Formula; Symmetry; System; Theory; μ_n in the cell [cm² V⁻¹ s⁻¹]; Hole mobility (μ_h) of the cell's absorber [cm² V⁻¹ s⁻¹]
irarsite (IrAsS); P213; light: lamp, lifetime: 1, gap: G0W0, bands: semilocal; AMSET (on r²SCAN's bands); 190.2; 173.4
GaAl4Sb5; Imm2; -; AMSET (on r²SCAN's bands); 893.4; 624.5
ullmannite-type IrSbSe; P2_13; -; AMSET (on r²SCAN's bands); 42.1; 203.1
Cd2ZnSe2S; Cmc2_1; -; AMSET (on r²SCAN's bands); 345.0; 19.2